Computed values

r2SCAN+rVV10 run on amorphous SiO2 with a surface F density of 4.1 nm⁻², reaction F* + BuSH → SBu* + HF (BuSH = butanethiol), lateral cell area: 1.45 nm² (remark: this method missed its lab check on barriers; one patch of a glass that a learned potential made; the slab has a lower form) finished: activation energy from the adsorbed state = 1.82 eV, transition-state energy relative to the separated reactants = 1.17 eV
r2SCAN+rVV10 run on Si(100) 2×1 with both atoms of every dimer bearing one H, etch step F2(g) → F (on a further Si and a further Si) + F (on its neighbour Si), with the surface's Si-Si parted (the first reaction of F2 near the Ge-Si dimer bond of (*Si)2(*SiH)GeH; Ge in place of the reacting Si atom), lateral cell area of 1.18 nm² (remark: this method missed its lab check on barriers; another bond may react more easily; no saddle was found) finished: activation energy referenced to the starting configuration of the path = 0.00 eV
r²SCAN run on aluminum vacancy on the Al/Hf-terminated (001) face of HfAl in the CrB structure, without surface reconstruction (remark: not checked against measurements; this ideal face wouldn't be stable in equilibrium) finished: effective formation energy at 300 °C relative to the stoichiometric bulk crystal = 0.88 eV
RPBE ΔSCF on r2SCAN+rVV10 geometries run on Ru(0001) (clean surface), surface Ru atom (bonded to 9 Ru, and to Cl and Ta of the adsorbate; level with the adsorbate-free surface's top heavy atom) beside the adsorbed product of the step TaCl5 → TaCl4* + Cl*, surface coverage 0.99 nm⁻² (remark: its lab check passed, but had no case like this; the product may have lower forms) finished: Ru 3d5/2 core-level binding energy (CLBE, Fermi-level reference, aligned to one measured peak) = 279.76 eV, ΔE_B(Ru 3d5/2) relative to the substrate line = -0.24 eV
r2SCAN ΔSCF on r2SCAN+rVV10 geometries run on bare Ir(111), surface Ir atom (bonded to H and 9 Ir, and to C of the adsorbate; level with the adsorbate-free surface's top heavy atom) beside intact adsorbed RuCp2, coverage 0.98 per nm² (remark: its lab check passed, but had no case like this; partly dissociated, with a bond stretched by over 18%; at best metastable, as a reacted form is lower) finished: Ir 4f7/2 core-level binding energy (CLBE, Fermi-level reference, aligned to one measured peak) = 60.53 eV, ΔE_B(Ir 4f7/2) relative to the substrate line = -0.28 eV, initial-state term of ΔE_B(Ir 4f7/2) relative to the substrate line = -0.30 eV, final-state term of ΔE_B(Ir 4f7/2) relative to the substrate peak = 0.02 eV
HSE06 run on amorphous Al2O3 film on amorphous In3GaZn2O8, In atom (bonded to 6 O at 2.07 to 2.46 Å; 6.8 Å into the amorphous In3GaZn2O8 from the interface) in a stack (remark: one small model of the interface) finished: ground-state IAO charge of In = 1.20 e
r2SCAN+rVV10 run on a single Ru adatom on Pt(100) finished: place-exchange energy with a surface atom = 0.028 eV
TASK on r2SCAN geometries run on Si (Fd-3m) doped with 0.781 at.% substitutional As (3.9×10²⁰ cm⁻³), without spin-orbit coupling, periodic arrangement of neutral dopant atoms, undoped bulk r2SCAN cell dimensions (remark: the same calculation in HSE06 missed its lab check) finished: calculated doping-induced band gap change between the host-like band edges = -0.021 eV
PBEsol run on zinc blende AlN with Nd on 33.3% of the cation sites, stress-free, one quasi-random Al32Nd16N48 cell (remark: not checked against measurements) finished: cell length a = 4.707 Å
PBEsol run on antipolar orthorhombic Pbca HfO2 with a lanthanum cation fraction of 6.25% and a compensating oxygen-vacancy concentration of 1.56% of O sites, cell and ions relaxed to zero stress, single Hf30La2O63 SQS cell (remark: not checked against measurements) finished: calculated band gap (counting any defect levels) = 3.61 eV
PBEsol run on perovskite BaZrO3 with 4 Ba replaced by Ca in a supercell of 8 formula units, one quasi-random cell, stress-free, space group Pm (remark: not checked against measurements) finished: lowest optical phonon frequency ω(Γ) for the 40-atom cell with no LO-TO correction = 66 1/cm, highest optical phonon frequency at q = 0 (40-atom cell, no non-analytical correction) = 774 1/cm
HISS run on peroxide O-O dimer (self-trapped holes, defect charge +2) in amorphous In-Zn-O (1:3 In:Zn), averaged over sites at the valence band maximum (remark: a learned potential made the glass; not checked against measurements, and a related check on crystals missed) finished: E_c − ε(2+/0) = 1.72 eV, ε(2+/0) − E_v = 1.23 eV
RPBE on rescaled rev-vdW-DF2 geometries run on single F-for-Ti substitution 4.7 Å under the terminating Si plane of C54 TiSi2(111), lattice parameters a < b < c, F moves off the lattice site on relaxation (remark: the same calculation in rev-vdW-DF2 missed its lab check on pure metals; the clean surface is partly reconstructed) finished: incorporation energy of F in place of Ti (F supplied by gaseous HF minus ½ H2, displaced atom going to crystalline Ti) = 4.65 eV
PBEsol run on tetragonal Zr2Al (space group I4/mcm, tetragonal) (remark: not checked against measurements) finished: dimensionless electron–phonon coupling λ_el-ph = 0.635, a-axis transport EPC constant = 0.593, transport electron-phonon coupling constant λ_tr along c = 0.642, Allen-Dynes logarithmic average phonon frequency = 13.3 meV
r2SCAN + Landauer transport run on the CsCl-type RuAl(110) / 3.2 C atoms per nm² / CsCl-type RuAl(110) junction, listed from the bottom up, close-packed rows parallel (remark: this method missed its lab check on sharp joins of pure metals; an idealized interface; it has moments that may be an artifact; a lower structure may exist) finished: area-specific resistance = 0.478 fΩ m², average reflection probability R = 39.4 %, specific Landauer conductance (per unit area) = 0.8233 ×10¹⁵ S/m²
ωB97X-D3(BJ) run on gaseous In(vinyl)⁻, doublet, anion of: vinylindium finished: In(center)–C(ligand) distance = 2.271 Å
LAK on r2SCAN geometries run on amorphous oxide of In and Zn in the atomic ratio 1:1, In atom (bonded to 5 O at 2.08 to 2.33 Å), defect-free, melt-quenched sample 3 (remark: such values missed their lab check, which had only other elements; a learned potential made the glass; the sign means little, as η is near 1) finished: C_Q (e²qQ/h) of ¹¹⁵In = -283 MHz
PBE0-D3(BJ)/SMD//B3LYP-D4 run on the aqueous reaction H2SO4 + Ga(OH)2(AsH2)(H2O) → S(O)2(OH)(OGa(OH)2(H2O)) + AsH3, undissociated molecules at 1 mol/L in pure water, no explicit solvent (remark: checked against only a few measurements) finished: change in Gibbs energy on reaction at 25 °C = -51.8 kJ mol⁻¹
rev-vdW-DF2 run on AlBrCl3 on Al-terminated gamma-TiAl(110) finished: net adsorbate charge (Bader partitioning of the electron density) = -2.04 e, work function change upon adsorption at one adsorbate per 1.37 nm² = 0.59 eV, upper end of the adsorbate's harmonic vibrational spectrum = 290 1/cm
r2SCAN on PBEsol geometries run on cubic TaN (space group Fm-3m, cubic), random substitution of nitrogen by carbon, N-site fraction 12%, overall site fraction 5.8/100 (remark: the perfect host distorts too) finished: approx. Ta share of PDOS(E_F) = 87 %, approx. N share of PDOS(E_F) = 12 %, approx. C share of PDOS(E_F) = 1 %
HSE06 run on zircon-type HfSiO4, vacant Hf site, spin state with total moment 1 μB for defect charge +1 and 0 μB for defect charge 0 (remark: the carrier changes its orbital on the way; such barriers missed their lab check, and real ones can be far lower) finished: Marcus barrier for valence-band hole capture by the 0 charge state = 0.02 eV
HSE06 run on monoclinic As2Se3 (space group C2/m, monoclinic), Al incorporated on the As sublattice, 4i Wyckoff site, 6 Se neighbours, mean distance 2.68 Å (remark: this charge state isn't settled) finished: nearest-neighbor Al-Se distance (charge state 0) = 2.50 Å, Δr(Al) from the lattice site, q = 0 = 0.10 Å, nearest-neighbor Al-Se distance (charge state -2) = 2.49 Å, Δr(Al) from the lattice site, q = -2 = 0.21 Å
ωB97M-V/SMD//B3LYP-D4 run on aqueous cleavage of the Si-O bond of Si(CH3)(OH)2-OSiH3 (a cluster model of a low-k organosilicate) by water (helped by NH4⁺), microsolvated by 3 extra waters, 1 mol/L etchant, associative route (remark: this method missed its lab check) finished: ΔG‡(25 °C, largest rise from reactants or any earlier minimum) = 113.6 kJ mol⁻¹, base-10 logarithm of the per-bond Eyring rate in s⁻¹ at 25 °C and an etchant concentration of 1 mol L⁻¹ = -7.1, log10 of the bimolecular Eyring rate constant per bond (L mol⁻¹ s⁻¹, 25 °C, dilute limit) = -7.1
ωB97M-V/SMD//B3LYP-D4 with no outer waters run on [Ni(C6H4O2)2(H2O)2]²⁻ in aqueous solution, octahedral, triplet, ligand bound by 4 phenolic O; ligand, in any protonation state: catecholate finished: q_IAO(Ni) = 1.35 e, mean intrinsic atomic orbital charge per catecholate ligand = -1.69 e, mean net charge per inner-sphere water molecule in the intrinsic atomic orbital basis = 0.02 e, partial charge on the most positive H atom from intrinsic atomic orbital analysis = 0.424 e, Ni atomic spin density = 1.75